Relaxed structures from a DFT study of these cases:
- C on O's site with added H near the interface of amorphous SiO2 on amorphous InGaZnO4 (model 2)
- C on O's site near the interface of amorphous SiO2 on amorphous InGaZnO4 (model 2)

They can include metastable forms and reference structures, such as a clean host or a free molecule. Learned potentials proposed many of the starting structures, and made any amorphous part.

A periodic cell (CGa20HIn20O149Si35Zn20, charge +2, net moment 1 μB), relaxed in r2SCAN:
246
Lattice="11 0 0 0 11 0 0 0 26.7144" pbc="T T T"
O 7.033 1.48 0.104
In 8.484 5.886 0.067
Zn 9.07 1.134 0.186
O 3.537 9.01 0.152
O 7.313 3.99 0.476
Zn 10.722 3.521 0.579
O 6.739 6.945 0.744
Zn 5.907 0.204 0.895
O 6.802 9.506 0.878
O 9.766 10.501 0.934
Ga 2.58 10.484 1.095
Zn 2.676 7.515 1.216
O 9.769 7.707 1.179
Zn 2.201 2.526 1.577
O 3.961 6.176 1.707
O 4.261 0.045 1.761
O 9.6 2.385 1.792
H 4.31 3.641 1.758
O 1.433 9.179 1.802
O 1.032 4.056 2.046
O 9.094 5.329 2.107
In 8.539 9.127 2.134
O 1.661 0.834 2.198
Zn 10.627 0.644 2.403
Zn 10.729 6.531 2.354
O 3.706 3.401 2.489
In 7.952 3.502 2.493
In 5.725 6.704 2.57
O 1.504 6.85 2.918
C 6.508 1.944 3.171
In 2.83 5.271 3.262
O 7.492 7.671 3.434
Ga 4.59 10.301 3.447
O 9.119 10.641 3.487
O 6.747 5.087 3.616
Ga 1.645 8.598 3.626
O 3.546 8.804 3.699
In 0.001 3.544 3.774
Ga 8.477 5.996 3.85
O 6.394 10.22 3.791
Zn 4.779 2.385 3.898
Ga 7.636 0.617 4.042
Zn 1.856 0.788 4.295
O 0.079 1.579 4.278
O 9.1 4.034 4.401
O 4.445 6.328 4.39
O 10.08 6.707 4.408
O 3.847 0.669 4.461
O 0.929 9.997 4.641
O 1.555 4.565 4.971
Zn 6.91 8.7 5.12
Zn 10.03 0.021 5.236
O 4.366 3.731 5.235
Ga 5.684 5.146 5.287
O 1.797 7.757 5.532
Ga 3.726 7.754 5.463
O 8.414 1.269 5.607
O 5.025 9.069 5.957
Ga 2.722 3.579 6.112
In 0.208 6.335 6.137
O 6.662 6.732 6.068
O 8.354 9.56 6.103
O 2.351 1.745 6.273
In 8.995 3.2 6.381
O 6.904 4.195 6.414
In 4.129 0.099 6.498
Ga 1.068 9.441 6.476
O 5.973 0.983 6.849
O 4.007 6.688 7.016
O 10.966 10.95 6.954
O 9.491 5.263 7.071
Zn 7.796 0.323 7.324
O 10.914 3.037 7.305
Ga 7.692 5.775 7.306
O 2.654 9.851 7.303
Ga 0.859 1.472 7.43
O 10.858 8.28 7.434
Zn 6.236 2.776 7.546
Zn 5.602 7.767 7.467
Ga 9.039 8.809 7.608
O 2.932 4.117 7.831
O 8.114 2.28 8.132
O 1.062 6.031 8.133
Ga 2.981 5.968 8.345
O 8.169 7.367 8.329
O 4.368 0.65 8.622
Zn 10.946 4.478 8.658
O 8.369 10.097 8.799
Zn 3.333 2.563 8.92
O 5.431 8.749 9.032
O 1.679 1.467 9.068
O 7.165 5.216 9.055
O 5.385 3.058 9.198
Ga 0.651 7.801 9.233
In 3.542 9.645 9.198
O 2.551 7.702 9.505
O 4.154 5.755 9.817
Ga 8.686 6.161 9.811
Ga 8.627 2.672 9.852
Ga 5.659 4.691 9.999
O 0.509 9.565 10.021
Zn 9.826 10.561 10.044
O 10.014 1.493 10.108
O 9.487 4.377 10.128
O 10.299 7.061 10.198
In 7.002 8.936 10.35
Ga 0.728 1.995 10.54
In 5.2 1.35 10.596
O 1.031 3.828 10.817
O 3.559 2.583 10.9
O 3.495 10.596 11.04
O 7.391 2.142 11.134
Ga 3.703 7.06 11.155
O 7.865 7.105 11.177
O 6.083 10.622 11.334
O 8.72 9.732 11.53
Ga 2.7 3.937 11.702
In 1.557 10.121 11.742
O 5.899 4.746 11.81
Zn 10.575 4.676 11.916
O 5.308 7.874 11.857
O 0.913 1.103 12.115
O 2.703 8.273 12.236
O 2.989 5.694 12.264
In 9.653 7.947 12.255
In 7.617 0.377 12.485
Zn 6.972 3.392 12.701
O 10.793 6.317 12.815
In 6.7 6.42 12.814
In 4.378 9.625 12.8
Zn 1.468 7.064 13.202
O 0.32 9.059 13.3
O 6.133 1.848 13.447
O 2.572 3.438 13.462
O 8.115 4.768 13.507
O 10.355 3.486 13.598
O 9.017 0.766 13.83
O 8.169 7.61 13.831
O 2.463 10.472 13.784
In 0.942 2.112 13.919
O 5.632 10.49 14.176
In 3.47 5.084 14.306
O 5.28 6.241 14.419
Si 1.149 9.861 14.486
Si 9.197 4.13 14.572
Si 5.608 1.009 14.753
O 0.186 0.088 14.977
Si 9.54 0.021 15.136
O 2.176 6.535 15.08
O 4.15 1.531 15.237
O 8.959 9.541 15.313
O 8.299 3.064 15.402
Si 8.18 8.14 15.364
O 4.036 8.263 15.607
O 9.877 5.048 15.739
Si 5.306 7.256 15.723
O 1.642 2.47 15.76
O 6.616 8.157 15.811
O 1.443 8.938 15.767
O 6.619 1.184 16.017
Si 2.533 7.793 16.067
Si 3.17 2.412 16.159
O 3.886 3.987 16.166
O 9.213 0.837 16.478
Si 8 1.899 16.48
O 8.917 7.28 16.491
O 5.081 6.238 16.96
Si 9.418 5.867 17.07
Si 4.65 4.759 17.443
O 2.568 7.536 17.642
O 3.192 1.954 17.691
O 5.921 3.911 17.87
O 8.227 5.112 17.861
O 7.992 2.466 17.987
O 10.571 6.174 18.16
O 0.763 0.791 18.414
Si 7.415 3.876 18.502
O 3.627 4.849 18.66
Si 2.031 1.781 18.8
Si 2.579 7.937 19.214
O 1.406 3.2 19.258
O 9.874 9.787 19.252
O 2.995 9.473 19.476
Si 10.862 0.064 19.565
Si 10.859 6.561 19.716
O 1.126 7.554 19.78
O 2.893 1.1 19.995
O 3.644 7.056 20.032
O 7.408 3.926 20.111
Si 3.797 5.465 20.16
O 9.925 1.146 20.353
O 9.68 7.432 20.429
O 0.133 5.164 20.512
Si 2.556 10.62 20.543
Si 9.287 8.997 20.59
O 0.958 10.524 20.645
Si 1.265 4.006 20.654
O 5.264 5.253 20.725
O 7.692 9.06 20.949
O 2.662 4.742 21.046
Si 6.508 4.463 21.347
Si 9.389 0.594 21.788
O 0.982 2.88 21.785
O 9.81 9.981 21.834
O 7.766 0.551 21.894
O 3.184 10.497 22.002
O 5.892 3.225 22.19
Si 7.236 10.022 22.203
O 7.33 5.469 22.278
O 5.646 9.876 22.319
O 10.041 1.508 22.952
Si 4.405 10.618 23.021
Si 0.462 2.26 23.165
O 4.896 1.107 23.402
O 9.618 4.973 23.409
O 8.836 7.402 23.362
Si 8.268 5.882 23.518
Si 5.343 2.636 23.562
O 7.836 9.736 23.698
O 1.402 1.209 24.004
O 3.997 3.388 24.146
O 0.477 3.458 24.245
O 0.955 5.996 24.251
Si 8.882 8.683 24.348
O 3.897 9.944 24.398
Si 10.793 4.885 24.481
O 6.499 2.856 24.698
O 3.224 7.36 24.77
O 10.324 9.187 24.802
O 7.582 5.667 24.942
Si 2.073 6.376 25.35
O 5.585 8.315 25.428
Si 4.004 8.662 25.355
Si 1.253 1.26 25.62
Si 3.507 3.549 25.665
O 8.176 8.217 25.779
O 2.779 4.968 25.895
O 10.275 4.924 26.049
O 10.851 1.819 26.223
O 2.439 2.365 26.218
Si 6.438 2.952 26.308
O 1.586 10.815 26.263
Si 6.742 8.271 26.512
O 4.821 3.245 26.643
O 1.327 7.146 26.566
In 0.051 9.005 26.705

A periodic cell (CGa20HIn20O149Si35Zn20, charge +3), relaxed in r2SCAN:
246
Lattice="11 0 0 0 11 0 0 0 26.7144" pbc="T T T"
Zn 9.753 1.171 0.07
O 3.75 8.97 0.059
In 10.914 9.002 0.113
O 7.51 3.833 0.33
Zn 10.975 3.712 0.596
O 6.737 6.783 0.654
O 6.833 9.416 0.677
Zn 5.149 10.173 0.672
O 6.022 1.816 0.83
O 9.764 10.612 1.046
Zn 2.637 7.611 1.202
Ga 2.328 10.728 1.302
O 9.677 7.952 1.439
O 9.724 2.49 1.639
O 3.893 6.242 1.638
Zn 2.578 2.617 1.782
O 1.412 9.234 1.8
O 4.068 0.005 1.91
C 6.474 1.872 2.007
O 9.096 5.353 2.011
O 1.214 4.114 2.077
O 1.526 1.074 2.267
In 8.351 9.337 2.302
Zn 10.644 6.669 2.437
In 8.031 3.442 2.467
In 5.697 6.551 2.48
Zn 10.456 0.856 2.566
H 6.179 0.993 2.597
O 1.466 6.884 2.893
O 3.812 3.317 3.033
In 2.859 5.258 3.196
O 7.374 7.615 3.371
O 6.733 5.014 3.587
Ga 4.49 10.211 3.576
O 8.835 10.909 3.613
Ga 1.553 8.612 3.666
O 3.449 8.716 3.705
O 6.314 10.189 3.744
In 0.098 3.739 3.794
Ga 8.428 5.973 3.763
O 0.07 1.775 4.315
O 9.116 4.016 4.295
Zn 1.812 0.927 4.372
O 4.427 6.28 4.37
O 9.987 6.718 4.392
Zn 4.567 2.307 4.513
O 3.685 0.515 4.58
O 0.82 10.075 4.639
Ga 7.411 0.161 5.041
Zn 10.132 0.221 5.129
O 1.513 4.761 5.07
Zn 6.706 8.437 5.059
Ga 5.68 5.139 5.31
Ga 3.625 7.696 5.437
O 1.696 7.833 5.534
O 5.942 1.256 5.792
O 4.426 3.806 5.752
O 8.646 1.3 5.895
O 4.945 9.014 5.937
O 8.015 9.557 5.992
O 6.526 6.705 6.125
O 2.3 1.961 6.232
In 0.121 6.438 6.169
Ga 2.633 3.803 6.259
O 7.014 4.208 6.339
In 9.043 3.352 6.377
Ga 1.001 9.529 6.496
In 4.311 0.016 6.568
O 10.909 0.102 6.988
O 9.454 5.38 6.988
O 3.87 6.689 7.005
Zn 6.252 2.639 7.286
Ga 7.664 5.796 7.309
O 2.592 9.952 7.293
Ga 0.919 1.587 7.432
O 10.879 3.105 7.438
O 10.707 8.401 7.352
Zn 5.466 7.727 7.533
Ga 8.854 8.887 7.518
Zn 8.936 0.74 7.804
O 2.603 4.212 8.044
O 8.086 2.45 8.187
O 0.966 6.201 8.183
O 8.068 7.432 8.302
Ga 2.899 6.092 8.429
O 4.461 0.628 8.546
Zn 0.26 4.449 8.833
O 8.484 10.163 8.784
Zn 3.366 2.583 8.881
O 5.38 3.091 8.944
O 7.203 5.212 9.047
O 5.361 8.796 9.035
O 1.721 1.469 9.071
Ga 0.585 7.877 9.226
In 3.467 9.757 9.21
O 2.519 7.757 9.542
O 4.218 5.85 9.771
Ga 8.684 6.193 9.804
Ga 8.611 2.8 9.912
Ga 5.643 4.662 9.91
O 9.959 1.482 9.973
O 0.524 9.631 10
O 9.512 4.439 10.201
O 10.222 7.188 10.205
Zn 9.796 10.493 10.218
In 5.31 1.378 10.413
In 6.887 8.881 10.42
Ga 0.679 1.941 10.496
O 3.727 2.678 10.836
O 1.026 3.79 10.763
O 7.361 2.148 11.118
O 3.449 10.623 11.077
Ga 3.717 7.078 11.166
O 7.829 7.082 11.185
O 6.043 10.649 11.297
O 8.628 9.697 11.58
Ga 2.717 3.901 11.658
O 5.912 4.729 11.727
In 1.543 10.1 11.766
O 5.318 7.904 11.871
Zn 10.556 4.633 11.964
O 0.824 1.083 12.088
O 2.999 5.662 12.222
In 9.615 7.915 12.288
O 2.714 8.259 12.277
In 7.512 0.344 12.558
Zn 6.931 3.392 12.684
O 10.802 6.3 12.79
In 6.679 6.372 12.809
In 4.349 9.665 12.805
Zn 1.472 7.034 13.186
O 0.293 9.049 13.286
O 2.525 3.398 13.406
O 6.156 1.877 13.505
O 8.085 4.724 13.537
O 10.334 3.453 13.614
O 8.987 0.714 13.835
O 8.154 7.537 13.844
O 2.423 10.478 13.804
In 0.918 2.066 13.919
O 5.683 10.506 14.135
In 3.433 5.025 14.288
O 5.242 6.195 14.39
Si 1.117 9.831 14.494
Si 9.175 4.095 14.599
Si 5.615 1.01 14.777
O 0.155 0.057 14.99
O 2.149 6.476 15.062
Si 9.508 10.966 15.141
O 4.133 1.483 15.214
O 8.954 9.473 15.301
Si 8.143 8.09 15.37
O 8.32 3.019 15.455
O 3.997 8.225 15.569
O 1.648 2.454 15.744
O 9.863 5.041 15.738
Si 5.269 7.221 15.688
O 6.566 8.143 15.764
O 1.407 8.879 15.751
Si 2.504 7.737 16.046
O 6.594 1.164 16.063
Si 3.171 2.368 16.153
O 3.896 3.938 16.156
O 9.179 0.755 16.497
Si 7.995 1.848 16.519
O 8.818 7.224 16.529
O 5.058 6.209 16.932
Si 9.428 5.846 17.088
Si 4.691 4.712 17.414
O 2.559 7.467 17.617
O 3.214 1.871 17.671
O 6.005 3.902 17.783
O 8.011 2.394 18.034
O 8.332 5.04 17.958
O 10.612 6.231 18.12
O 0.777 0.757 18.424
Si 7.448 3.819 18.52
O 3.725 4.743 18.679
Si 2.065 1.726 18.794
O 1.462 3.168 19.201
Si 2.642 7.859 19.188
O 9.88 9.785 19.289
O 3.05 9.401 19.433
Si 10.901 0.03 19.587
Si 10.895 6.534 19.696
O 1.218 7.449 19.815
O 2.916 1.028 19.993
O 3.762 6.995 19.956
O 7.352 3.844 20.127
Si 3.827 5.404 20.162
O 0.086 5.091 20.44
O 9.747 7.419 20.443
O 10.033 1.109 20.455
Si 2.598 10.53 20.511
Si 1.263 3.98 20.583
Si 9.353 8.977 20.633
O 1.005 10.416 20.616
O 5.2 5.092 20.891
O 2.607 4.782 21.003
O 7.765 9.076 21.001
Si 6.567 4.452 21.399
O 1.041 2.825 21.697
Si 9.564 0.546 21.906
O 9.91 9.911 21.913
O 3.208 10.351 21.98
O 7.945 0.551 22.073
O 7.429 5.602 22.114
O 5.733 10.032 22.267
Si 7.327 10.039 22.251
O 6.206 3.292 22.477
Si 4.435 10.673 22.945
O 10.289 1.424 23.066
O 4.7 1.24 23.202
Si 0.658 2.301 23.151
O 9.613 4.866 23.354
Si 8.318 5.859 23.426
O 9.018 7.339 23.387
Si 5.326 2.64 23.628
O 7.823 9.603 23.752
O 1.726 1.379 23.999
O 0.679 3.607 24.108
O 4.081 3.585 24.137
O 0.819 6.209 24.15
Si 10.833 4.935 24.379
Si 8.962 8.628 24.356
O 4.123 10.012 24.394
O 3.15 7.502 24.597
O 7.542 5.568 24.8
O 10.309 9.3 24.896
O 6.275 2.434 24.983
Si 1.959 6.594 25.219
Si 4.119 8.632 25.216
O 5.67 8.133 25.287
Si 1.622 1.451 25.611
Si 3.536 3.884 25.622
O 2.618 5.18 25.759
O 8.299 8.002 25.767
O 10.347 4.962 25.967
O 0.214 2.084 26.126
O 1.849 0.008 26.28
O 2.735 2.557 26.27
Si 6.228 3.188 26.39
Si 6.818 8.083 26.403
O 1.303 7.354 26.49
O 4.847 3.981 26.602
In 8.477 5.728 26.649

A periodic cell (CGa20HIn20O149Si35Zn20, charge +3), relaxed in r2SCAN:
246
Lattice="11 0 0 0 11 0 0 0 26.7144" pbc="T T T"
In 8.379 5.627 0.034
In 10.952 9.005 0.035
O 6.938 1.362 0.12
O 3.497 8.964 0.131
Zn 9.005 1.173 0.208
Zn 10.841 3.52 0.539
O 7.251 3.836 0.521
Zn 5.801 10.904 0.484
O 6.735 6.774 0.753
O 6.75 9.345 0.992
Ga 2.522 10.441 0.974
O 9.724 10.602 1.125
Zn 2.619 7.47 1.196
O 9.74 7.856 1.344
O 4.234 0.058 1.539
O 3.918 6.134 1.647
O 9.613 2.449 1.736
Zn 2.564 2.529 1.675
O 1.39 9.18 1.777
O 1.162 4.008 1.981
O 1.795 0.831 2.119
H 5.436 1.955 2.097
O 9.09 5.293 2.073
Zn 10.821 0.849 2.166
In 8.528 9.232 2.305
Zn 10.693 6.582 2.357
In 5.675 6.57 2.544
In 7.912 3.329 2.587
C 6.305 1.709 2.731
O 1.494 6.827 2.904
O 3.654 3.248 3.074
In 2.831 5.188 3.176
Ga 4.363 10.396 3.229
O 6.238 0.599 3.307
O 7.367 7.649 3.436
Ga 1.612 8.605 3.584
O 3.562 8.794 3.555
In 0.037 3.669 3.684
O 6.744 5.024 3.652
Ga 8.467 5.929 3.779
O 8.621 10.581 3.883
O 0.147 1.664 4.029
Zn 1.884 0.872 4.261
O 9.13 4.011 4.363
O 4.432 6.266 4.383
O 9.994 6.761 4.378
O 3.786 0.491 4.55
Zn 4.419 2.334 4.582
O 0.893 10.058 4.592
Zn 10.212 0.211 4.935
O 1.449 4.738 5.044
Zn 6.893 8.316 5.175
Ga 7.565 0.18 5.339
Ga 5.715 5.117 5.345
Ga 3.702 7.72 5.386
O 1.785 7.844 5.457
O 4.428 3.82 5.765
O 5.086 8.998 5.784
O 8.872 1.322 5.936
O 6.069 1.128 5.98
O 2.323 1.982 6.106
In 0.167 6.431 6.117
Ga 2.599 3.83 6.228
O 6.55 6.654 6.208
O 7.9 9.535 6.242
In 9.106 3.377 6.426
O 7.037 4.169 6.397
Ga 1.073 9.523 6.443
In 4.441 10.903 6.562
O 0.022 0.098 6.912
O 9.501 5.4 7.029
O 3.902 6.766 7.003
O 2.694 9.888 7.238
O 10.78 8.399 7.334
Ga 1.011 1.583 7.37
Zn 6.353 2.578 7.376
O 10.968 3.105 7.433
Ga 7.703 5.759 7.372
Zn 5.506 7.735 7.555
Ga 8.943 8.872 7.63
Zn 9.209 0.77 7.885
O 2.662 4.218 8.015
O 8.182 2.431 8.214
O 1.024 6.21 8.157
Ga 2.952 6.101 8.409
O 8.111 7.418 8.367
O 4.474 0.632 8.532
Zn 3.435 2.589 8.848
Zn 0.314 4.463 8.826
O 8.617 10.193 8.84
O 1.79 1.462 9.021
O 5.438 3.07 8.991
O 5.416 8.862 9.007
O 7.257 5.185 9.104
Ga 0.644 7.878 9.22
In 3.482 9.776 9.208
O 2.575 7.759 9.55
O 4.268 5.851 9.755
Ga 8.745 6.191 9.84
O 10.032 1.48 9.945
Ga 8.661 2.797 9.947
Ga 5.68 4.652 9.939
O 0.609 9.644 9.989
O 9.572 4.439 10.214
O 10.28 7.208 10.213
Zn 9.876 10.491 10.306
In 5.305 1.346 10.439
In 6.933 8.876 10.427
Ga 0.761 1.945 10.454
O 1.077 3.795 10.74
O 3.729 2.663 10.823
O 7.411 2.145 11.145
O 3.503 10.637 11.08
Ga 3.749 7.08 11.158
O 7.878 7.08 11.211
O 6.087 10.638 11.315
O 8.668 9.697 11.619
Ga 2.759 3.913 11.652
O 5.909 4.725 11.757
O 5.357 7.902 11.849
In 1.595 10.105 11.777
Zn 10.614 4.636 11.966
O 0.86 1.09 12.055
O 3.028 5.674 12.215
In 9.648 7.912 12.322
O 2.763 8.27 12.286
In 7.54 0.353 12.579
Zn 6.945 3.384 12.702
O 10.85 6.302 12.797
In 6.705 6.37 12.822
In 4.393 9.658 12.809
Zn 1.51 7.055 13.204
O 0.33 9.053 13.289
O 2.549 3.411 13.397
O 6.136 1.873 13.503
O 8.108 4.733 13.514
O 10.358 3.468 13.608
O 9.027 0.758 13.827
O 2.444 10.498 13.803
In 0.936 2.071 13.89
O 8.176 7.538 13.863
O 5.695 10.504 14.158
In 3.451 5.035 14.294
O 5.257 6.212 14.393
Si 1.141 9.848 14.5
Si 9.19 4.105 14.586
Si 5.611 1.014 14.79
O 0.171 0.066 14.988
Si 9.524 0.001 15.14
O 2.18 6.497 15.077
O 4.132 1.475 15.251
O 8.932 9.52 15.275
O 8.316 3.027 15.418
Si 8.169 8.112 15.381
O 4.027 8.237 15.598
O 1.638 2.459 15.72
O 9.852 5.051 15.736
Si 5.29 7.219 15.708
O 6.598 8.123 15.799
O 1.435 8.899 15.754
O 6.606 1.178 16.06
Si 2.529 7.758 16.068
Si 3.15 2.372 16.164
O 3.881 3.938 16.155
O 9.193 0.791 16.494
Si 8.002 1.878 16.509
O 8.912 7.286 16.526
O 5.065 6.193 16.935
Si 9.399 5.856 17.082
Si 4.639 4.718 17.436
O 2.558 7.514 17.642
O 3.146 1.904 17.69
O 5.91 3.874 17.873
O 8.197 5.101 17.856
O 8.005 2.455 18.008
O 10.553 6.14 18.171
O 0.725 0.746 18.425
Si 7.404 3.859 18.511
O 3.605 4.815 18.641
Si 1.993 1.736 18.81
O 1.373 3.162 19.248
Si 2.56 7.904 19.22
O 9.838 9.741 19.271
O 2.971 9.438 19.496
Si 10.824 0.02 19.577
Si 10.839 6.527 19.728
O 1.106 7.52 19.781
O 2.854 1.06 20.009
O 3.624 7.015 20.028
O 7.4 3.907 20.119
Si 3.771 5.423 20.147
O 9.883 1.099 20.365
O 0.11 5.129 20.519
O 9.663 7.39 20.454
Si 1.238 3.969 20.644
Si 9.26 8.952 20.612
Si 2.517 10.58 20.561
O 5.237 5.202 20.71
O 0.919 10.482 20.659
O 2.639 4.697 21.032
O 7.665 9.004 20.969
Si 6.491 4.448 21.345
Si 9.353 0.552 21.803
O 0.948 2.843 21.772
O 7.731 0.501 21.924
O 9.772 9.938 21.862
O 3.127 10.452 22.032
O 5.902 3.217 22.218
O 7.304 5.493 22.246
Si 7.196 9.971 22.21
O 5.602 9.846 22.286
O 10.003 1.479 22.958
Si 4.377 10.585 23.012
Si 0.426 2.23 23.15
O 4.854 1.08 23.387
O 9.573 4.929 23.396
O 8.845 7.368 23.414
Si 8.235 5.857 23.503
Si 5.31 2.606 23.561
O 7.745 9.664 23.726
O 1.371 1.186 23.989
O 3.967 3.366 24.14
O 0.447 3.429 24.235
O 0.917 5.975 24.227
Si 8.827 8.656 24.387
O 3.945 9.899 24.418
Si 10.762 4.858 24.452
O 6.455 2.774 24.723
O 3.209 7.305 24.767
O 7.507 5.605 24.903
O 10.23 9.257 24.863
Si 2.027 6.343 25.339
Si 4.001 8.593 25.349
O 5.579 8.255 25.514
Si 1.207 1.238 25.6
Si 3.452 3.505 25.655
O 8.17 8.149 25.83
O 2.716 4.925 25.881
O 10.25 4.891 26.027
O 10.809 1.782 26.228
O 2.394 2.318 26.214
O 1.488 10.761 26.203
Si 6.344 2.852 26.327
O 1.269 7.129 26.544
O 4.741 3.149 26.645
Si 6.754 8.127 26.581

A periodic cell (CGa20HIn20O149Si35Zn20, charge +3), relaxed in r2SCAN:
246
Lattice="11 0 0 0 11 0 0 0 26.7144" pbc="T T T"
In 8.444 5.855 0.027
In 0.015 9.058 0.074
Zn 9.096 1.218 0.231
O 7.004 1.499 0.241
O 3.557 9.05 0.168
O 7.349 3.987 0.418
Zn 10.797 3.588 0.558
O 6.699 6.894 0.732
Zn 5.861 0.111 0.8
O 6.814 9.475 0.859
Ga 2.582 10.516 1.109
O 9.746 10.596 1.052
Zn 2.656 7.551 1.21
O 9.72 7.858 1.296
Zn 2.261 2.518 1.613
O 3.928 6.203 1.699
O 4.266 0.091 1.772
O 9.691 2.486 1.814
O 1.443 9.205 1.811
H 4.365 3.612 1.855
O 1.115 4.077 2.043
O 9.08 5.366 2.09
O 1.674 0.844 2.236
In 8.452 9.245 2.267
In 7.945 3.497 2.447
Zn 10.658 6.636 2.406
Zn 10.591 0.718 2.484
O 3.751 3.382 2.579
In 5.7 6.692 2.574
O 1.46 6.881 2.919
In 2.777 5.282 3.216
O 7.452 7.67 3.444
Ga 4.592 10.297 3.443
C 6.632 2.131 3.471
O 6.729 5.113 3.638
Ga 1.631 8.618 3.632
O 9.014 10.796 3.59
In 10.977 3.576 3.713
O 3.532 8.812 3.71
O 6.406 10.228 3.725
Ga 8.457 5.988 3.857
Zn 4.798 2.365 4.024
O 0.129 1.614 4.252
Zn 1.903 0.828 4.354
O 9.115 4.076 4.415
O 4.404 6.296 4.388
O 10.034 6.757 4.434
O 3.864 0.642 4.504
Ga 7.436 0.662 4.493
O 0.896 10.017 4.647
O 1.529 4.607 4.969
Zn 6.904 8.662 5.116
Zn 10.105 10.993 5.209
Ga 5.681 5.151 5.297
O 4.402 3.703 5.371
Ga 3.716 7.739 5.451
O 1.787 7.774 5.532
O 8.715 1.282 5.759
O 5.067 9.018 5.937
Ga 2.685 3.625 6.114
In 0.192 6.343 6.14
O 6.635 6.72 6.098
O 8.362 9.543 6.067
O 2.3 1.804 6.224
O 6.231 0.954 6.3
In 9.048 3.269 6.424
O 6.946 4.184 6.383
In 4.361 0.034 6.527
Ga 1.115 9.442 6.487
O 3.985 6.675 7.01
O 0.01 10.952 6.95
O 9.497 5.304 7.09
O 2.728 9.864 7.243
Zn 6.203 2.654 7.348
Ga 7.69 5.769 7.307
Zn 7.898 0.383 7.379
Ga 0.87 1.497 7.414
O 10.905 3.052 7.422
O 10.867 8.3 7.441
Zn 5.578 7.738 7.487
Ga 9.038 8.805 7.588
O 2.834 4.106 7.864
O 8.037 2.3 8.15
O 1.06 6.063 8.155
Ga 2.969 5.969 8.346
O 8.169 7.375 8.344
O 4.417 0.631 8.588
Zn 3.371 2.499 8.845
Zn 0.079 4.46 8.777
O 8.377 10.099 8.783
O 5.364 3.059 9.014
O 7.171 5.207 9.046
O 5.417 8.769 9.017
O 1.7 1.453 9.057
Ga 0.658 7.808 9.233
In 3.528 9.704 9.183
O 2.564 7.729 9.513
O 4.15 5.742 9.798
Ga 8.693 6.144 9.807
Ga 8.598 2.681 9.857
Ga 5.644 4.654 9.936
O 0.497 9.568 10.025
O 9.984 1.491 10.094
Zn 9.808 10.553 10.06
O 9.473 4.367 10.165
O 10.308 7.055 10.21
In 6.985 8.902 10.343
In 5.243 1.301 10.492
Ga 0.706 1.973 10.5
O 3.667 2.647 10.817
O 1.03 3.817 10.755
O 7.331 2.113 11.096
Ga 3.705 7.062 11.132
O 3.492 10.597 11.058
O 7.872 7.089 11.172
O 6.074 10.588 11.325
O 8.7 9.72 11.524
Ga 2.713 3.938 11.635
O 5.901 4.719 11.749
In 1.56 10.107 11.739
O 5.312 7.859 11.839
Zn 10.54 4.612 11.926
O 0.913 1.098 12.076
O 2.978 5.683 12.236
O 2.712 8.262 12.244
In 9.64 7.949 12.251
In 7.57 0.348 12.513
Zn 6.937 3.371 12.676
O 10.829 6.302 12.731
In 6.695 6.384 12.787
In 4.384 9.62 12.793
Zn 1.486 7.054 13.195
O 0.319 9.024 13.289
O 2.587 3.392 13.384
O 6.135 1.844 13.466
O 8.116 4.725 13.473
O 10.366 3.474 13.599
O 9.024 0.76 13.798
O 8.191 7.546 13.819
O 2.445 10.468 13.776
In 0.948 2.075 13.889
O 5.655 10.483 14.16
In 3.459 5.038 14.28
O 5.272 6.194 14.385
Si 1.141 9.838 14.48
Si 9.184 4.105 14.566
Si 5.606 0.997 14.762
O 0.176 0.068 14.96
Si 9.527 0.005 15.11
O 2.166 6.5 15.051
O 4.137 1.496 15.235
Si 8.177 8.114 15.342
O 8.938 9.524 15.251
O 8.302 3.035 15.397
O 4.029 8.223 15.564
O 1.65 2.503 15.71
O 9.849 5.055 15.714
Si 5.3 7.217 15.687
O 1.438 8.905 15.747
O 6.606 8.126 15.757
O 6.608 1.171 16.03
Si 2.53 7.758 16.045
O 3.889 3.96 16.15
Si 3.167 2.394 16.152
O 9.199 0.802 16.462
Si 7.997 1.877 16.484
O 8.911 7.285 16.492
O 5.087 6.208 16.93
Si 9.398 5.861 17.063
Si 4.653 4.735 17.43
O 2.574 7.505 17.617
O 3.146 1.922 17.676
O 8.201 5.1 17.836
O 5.916 3.875 17.858
O 8.005 2.452 17.985
O 10.546 6.153 18.158
O 0.727 0.779 18.42
Si 7.41 3.858 18.494
O 3.627 4.831 18.642
Si 2.002 1.76 18.805
Si 2.573 7.916 19.19
O 1.394 3.186 19.256
O 9.838 9.779 19.275
O 2.982 9.455 19.448
Si 10.837 0.047 19.578
Si 10.848 6.548 19.712
O 1.115 7.541 19.748
O 2.871 1.073 19.991
O 3.635 7.039 20.013
O 7.405 3.91 20.102
Si 3.794 5.449 20.143
O 9.918 1.131 20.384
O 9.679 7.419 20.443
O 0.131 5.155 20.511
Si 2.541 10.587 20.531
Si 9.279 8.982 20.619
O 0.943 10.49 20.637
Si 1.261 3.996 20.651
O 5.263 5.239 20.706
O 2.663 4.726 21.032
O 7.688 9.041 20.995
Si 6.522 4.483 21.334
Si 9.396 0.581 21.824
O 0.981 2.874 21.786
O 7.773 0.536 21.948
O 9.812 9.963 21.867
O 3.165 10.443 21.991
O 5.938 3.28 22.244
O 7.369 5.532 22.2
Si 7.228 10.011 22.239
O 5.638 9.884 22.341
O 10.056 1.5 22.98
Si 4.381 10.628 23.008
Si 0.473 2.268 23.175
O 4.829 1.144 23.324
O 9.625 4.963 23.383
O 8.905 7.405 23.38
Si 8.291 5.896 23.463
Si 5.331 2.642 23.568
O 7.807 9.7 23.742
O 1.422 1.231 24.023
O 4.011 3.422 24.175
O 0.495 3.483 24.242
O 0.947 6.033 24.246
Si 8.88 8.675 24.381
O 3.907 9.987 24.418
Si 10.8 4.906 24.461
O 6.475 2.747 24.736
O 3.207 7.401 24.789
O 7.563 5.649 24.87
O 10.279 9.256 24.889
Si 2.052 6.416 25.359
O 5.585 8.325 25.431
Si 4.007 8.693 25.363
Si 1.258 1.291 25.636
Si 3.504 3.589 25.687
O 8.179 8.118 25.787
O 2.758 5.003 25.902
O 10.266 4.96 26.027
O 10.853 1.863 26.221
O 2.446 2.393 26.243
Si 6.418 2.936 26.334
O 1.568 10.847 26.293
Si 6.739 8.227 26.517
O 1.296 7.185 26.573
O 4.817 3.289 26.677
